| Compound | Symmetry | Case | Method | Remark | Result |
|---|---|---|---|---|---|
| CCHCH$_2$CO* + O* -> CCHCHCO* + OH* on Ru (0001) | - | - | RPBE//rev-vdW-DF2 | - | activation energy E$_a$ (reference: reactants adsorbed separately) 1.31 eV |
| gas-phase dissociative ionization e⁻ + ZnH(NEtMe) → Zn(NEtMe) + H⁺ + 2 e⁻ | - | - | CCSD(T)//ωB97X-D3(BJ) | not checked against measurements | thermochemical reaction threshold ΔE(0 K) 17.12 eV |
| hafnon (HfSiO$_4$) | - | carbon dopant on a silicon site (C$_{Si}$) | G0W0 from r²SCAN + r²SCAN relaxation energies | the host's gap may be too narrow; not converged with the cell's size; not checked against measurements | (0/2−) thermodynamic transition level above the valence band edge 6.10 eV |
| polar orthorhombic (Pca21) Hf$_{0.5}$Zr$_{0.5}$O$_2$ | - | (101) film, ε$_{xx}$ = ε$_{yy}$ = -2%, single SQS cell (Hf$_{16}$Zr$_{16}$O$_{64}$) | r2SCAN meta-GGA | not checked against measurements | a-axis lattice constant 5.264 angstrom; b-axis lattice parameter 4.950 angstrom; cell parameter c 5.073 angstrom |
| dissociation of SeI$_4$ into SeI$_3$ and I in the gas phase | - | - | r²SCAN-D4//ωB97X-D3(BJ) | not checked against measurements | D_0 0.58 eV |
| aqueous reaction of water with the GeTe model cluster GeH$_2$(OH)-TeGeH$_3$ that breaks the Ge–Te bond | - | direct pathway with no adduct intermediate, in pure water, 3 extra water molecules treated explicitly | ωB97M-V/C-PCM//B3LYP-D4 | this method missed its lab check; the change with temperature is unreliable | log10 k (Eyring, per bond, k in s⁻¹, 80 °C, pure water) 1.0; log10 k (Eyring, per bond, k in s⁻¹, 160 °C, pure water) 1.6 |
| gas-phase dissociative ionization e⁻ + PhOMe → C7H7O (SMILES [CH2]Oc1ccccc1) + H⁺ + 2 e⁻ | - | parent molecule: anisole | r²SCAN-D4//ωB97X-D3(BJ) | - | thermochemical reaction threshold ΔE(0 K) 17.53 eV |
| V_O with added S near the a-Al$_2$O$_3$/a-In$_3$GaZn$_2$O$_8$ interface | - | depth in a-Al$_2$O$_3$ = 0.4 Å, relative to interface 1 | HSE06 hybrid DFT | one site in one model; not checked against measurements | energy required to remove the S atom to a free neutral atom at fixed defect charge +1 3.72 eV; energy required to remove the S atom to a free neutral atom at fixed defect charge 0 5.21 eV |
| AlH$_2$(CH$_2$CHCH$_2$)* → AlH(CH$_2$CHCH$_2$)* + H* on Al/Co-terminated CoAl(110) | - | - | rev-vdW-DF2 | - | length of the breaking Al-H bond in the transition state 2.23 angstrom; absolute value of the transition-state imaginary frequency, frozen slab 326 1/cm; net Bader charge of the adsorbate at the transition state 0.40 e; change in forward activation energy on including zero-point energy -0.03 eV |
| gaseous AlH2(nPr) | - | name: dihydrido(propyl)aluminium | CCSD(T)//ωB97X-D3(BJ) | - | IP_vert 9.84 eV; adiabatic ionisation potential (AIP) 8.80 eV |
| non-crystalline SiO$_2$ with 4.1 surface OH groups per square nanometer | - | reaction O-H* + Ru(dmbd)(CO)3 → O-Ru(CO)3(dmbd·H)* (Ru(dmbd)(CO)3 = tricarbonyl(2,3-dimethylbutadiene)ruthenium) at a full inhibitor layer of butylphosphonic acid (bound by BuPO3H2 + OH* → PC4H10O3* + H2O; 3.4 per nm²), lateral cell area: 1.45 nm² | optB88-vdW//r²SCAN+rVV10 | not checked against measurements; from a constrained structure, not a true saddle; one patch of a glass that a learned potential made; the slab has a lower form | energy of the transition state with respect to the separated reactants 4.41 eV; E$_a$ from the adsorbed state 5.41 eV |
| Ga$_2$O$_3$ (amorphous) | - | O atom (bonded to 4 Ga; 2.96 Å from the defect) at interstitial H (charge -1; as a hydroxyl; nearest metals Ga at 2.4 Å, Ga at 2.4 Å, Ga at 2.5 Å, Ga at 2.8 Å and Ga at 3.2 Å) | LAK on r²SCAN geometries | such values missed their lab check; a learned potential made the glass; metals trap two of the electrons, and in HSE06 such forms are almost never as stable as charge +1; includes a lasting rearrangement of the glass | ¹⁷O QCC (C_Q) -2.23 MHz |
| O interstitial defect in amorphous InGaZnO$_4$, cooling rate = 3 K/ps | - | site with a peroxide configuration at q = 0, O–Ga = 2.02 Å and O–In = 2.22 Å on one O, O–In = 2.16 and 2.24 Å on the other, E$_F$ at the CBM, referenced to ½O$_2$ | r2SCAN meta-GGA | a learned potential made the glass; not checked against measurements, and a related check on crystals missed; a single hole may be bound too weakly; one site in one model | E$_f$ (q = -1) 0.34 eV |
| a shorted capacitor of wurtzite AlN (0001) between SrO-ended SrVO3(001) electrodes | - | 8 cation planes thick, cubic perovskite SrVO3 strained to fit the film, single domain | LDA on r²SCAN+rVV10 geometries | the same calculation in HSE06 missed its lab check; an electrode reconstructed; an interface reacted; sensitive to spin; a band edge is near the Fermi level in r2SCAN+rVV10, so carriers may spill into the film | n-type Schottky barrier with polarisation pointing away from the interface 4.10 eV; E$_C$ − E$_F$ at the interface that the polarisation points towards 0.05 eV; p-type SBH (polarization away from the interface) 0.06 eV; Schottky barrier for holes Φ$_{Bp}$ (P toward the contact) 4.11 eV |
| wurtzite-type AlN with scandium on 16.7% of the cation sites, segregated to every second (0001) plane | - | relaxed lattice, Al$_{40}$Sc$_8$N$_{48}$ simulation cell | DFT-LDA | - | c-axis longitudinal acoustic velocity with piezoelectric stiffening 9.77 km/s |
| 4H-SiC | P6$_3$mc | vacancy on the silicon sublattice (V$_{Si}$), at the k site of the Si sublattice, magnetization 3 μB (charge state -1) and 2 μB (charge state -2), metastable geometry in charge state -1 | HISS | the carrier changes its orbital on the way; such barriers missed their lab check, and real ones can be far lower | Marcus electron-capture barrier, q = -1 0.16 eV |